First-principles data

[r2SCAN on a learned potential's paths] Cu3AsSe4 (space group I-42m), Cu migration by the vacancy mechanism, path: the easiest: barrier height for migration = 0.74 eV
[r2SCAN meta-GGA] CdTe, In migration by the interstitial mechanism, zinc-blende, charge +3 (remark: In r2SCAN a form with the displaced host atom further from the guest, or the host further rearranged, lies up to 0.6 eV below the lowest compact form; this method missed its lab check): migration barrier in all three dimensions = 0.87 eV
[r2SCAN on a learned potential's paths] cubic zinc sulphide, migration of the Zn vacancy, ion charge: 2, path: the easiest: barrier height for migration = 1.27 eV
[r2SCAN meta-GGA] wurtzite zinc oxide, interstitial Ge (Ge_i) diffusion, 2+ charge state (remark: In r2SCAN a form with the displaced host atom further from the guest, or the host further rearranged, lies up to 0.3 eV below the lowest compact form; this method missed its lab check): migration barrier in the (0 0 1) plane = 0.62 eV
[HSE06 hybrid DFT] SiC (space group F-43m), Zr migration by the interstitial mechanism, 3C, charge +2 (remark: If the spin changes on the way, to 2 unpaired electrons, the barrier in r2SCAN could be as low as 1.84 eV): energy barrier for three-dimensional migration = 1.93 eV
[RPA+ on r2SCAN's orbitals] diamond-cubic germanium, interstitial vanadium diffusion, 1+ charge state, unpaired electrons: 4 (remark: r2SCAN's gap at that k-point is only 0.50 eV in one structure, and the RPA is unsure at small gaps): migration barrier in all three dimensions = 0.60 eV
[RPA+ on HSE06's orbitals] bixbyite indium(III) oxide, interstitial He (He_i) diffusion, neutral charge state (remark: this method missed its lab check): migration barrier in all three dimensions = 0.96 eV
[HSE06 hybrid DFT] SrTiO3 (space group I4/mcm), V migration by the interstitial mechanism, tetragonal, charge +5: energy barrier for three-dimensional migration = 2.09 eV
[CCSD(T) embedded in RPA+] hexagonal lanthana, interstitial Si (Si_i) diffusion, neutral charge state (remark: r2SCAN's value in the smaller cell, where this and the later corrections are taken, differs from the larger cell's by 0.21 eV; this method missed its lab check): migration barrier in the (0 0 1) plane = 1.09 eV
[HSE06 hybrid DFT] rutile germania, interstitial Ar (Ar_i) diffusion, neutral charge state (remark: this method missed its lab check): migration energy E_m parallel to [0 0 1] = 0.17 eV
[r2SCAN meta-GGA] corundum aluminum oxide, interstitial Pt (Pt_i) diffusion, neutral charge state (remark: r2SCAN's barrier changed by +0.32 eV from the smaller supercell to the larger, so it may not be converged in the cell's size; this method missed its lab check): migration barrier in all three dimensions = 1.25 eV
[HSE06 hybrid DFT] rutile tin dioxide, interstitial Cu (Cu_i) diffusion, 1+ charge state (remark: In this method r2SCAN's two structures are level within 0.03 eV, so they probably aren't its own minimum and saddle, and its own barrier may be higher; this method missed its lab check): migration energy E_m parallel to [0 0 1] = 0.00 eV